DFT results

## Cu2CoBr4 (space group #121)
HISS results
mean electron mass: 3.52 electron masses

## InAl4P4As (space group R3m)
PBEsol+D3(BJ) results
mean electron mass: 0.33 electron masses

## BaCuBSe3 (space group #12)
HSE12s+SOC results
mean electron mass: 0.45 electron masses

## Zn2AlInN2O2 (space group #7)
mBEEF results
mean electron mass: 0.20 electron masses

## Cs2GeBr3Cl2I (space group #8)
PBEsol results
mean electron mass: 0.32 electron masses

## Ga2Te5 (digallium pentatelluride) (space group #12)
rVV10 results
remark: doubtful
mean electron mass: 0.40 electron masses

## ordered Ba0.25Sr0.75S (space group #123)
r2SCAN+D3(BJ) results
mean electron mass: 0.44 electron masses

## K2CuIrH6 (space group #164)
vdW-DF3-opt1 results
mean electron mass: 0.71 electron masses

## MgCdZnSe2S (space group #5)
HLE17 results
mean electron mass: 0.21 electron masses

## FrAgSnF6 (space group P312)
HSE06 results
mean electron mass: 0.59 electron masses

## Al2B3P4As (space group #160)
LDA results
mean electron mass: 0.37 electron masses

## AgCuGa2Se4 (space group Amm2)
TASK results
mean electron mass: 0.12 electron masses

## InS (space group R-3m), sheet, 3 layers
OFR2 results
mean electron mass: 0.21 electron masses

## InGa3P3As (space group #6)
HSE12 results
mean electron mass: 0.14 electron masses

## Cs2MoOCl5 (space group I4mm)
LDA results
mean electron mass: 1.91 electron masses

## SnS2 (tin disulfide) (space group #166), sheet, 2-layer-thick film
r2SCAN+D3(BJ) results
mean electron mass: 0.37 electron masses

## FrInO2 (space group #122)
vdW-DF-cx results
mean electron mass: 0.26 electron masses

## orthorhombic cesium dihydrogen arsenate
r2SCAN results
mean electron mass: 0.51 electron masses

## Mg4Zn3CdTe8 (space group C2)
r2SCAN results
mean electron mass: 0.16 electron masses

## HRhS2 (space group #31)
TM results
mean electron mass: 0.34 electron masses

## Hg4SrZn3O8 (space group #166)
PBEsol results
mean electron mass: 0.38 electron masses

## TiSi3C4 (space group #8)
r2SCAN+D3(BJ)-ATM results
remark: doubtful
mean electron mass: 0.71 electron masses

## InBiS (space group C2/m)
rVV10 results
remark: doubtful: the gap is so narrow that the bands may be inverted
mean electron mass: 0.08 electron masses

## Sn2InSbTe5 (space group #4), sheet, 2-layer-thick film
r2SCAN+rVV10 results
remark: doubtful: differences from other cells or methods may come from unequal k-meshes, smearings or other settings
mean electron mass: 0.39 electron masses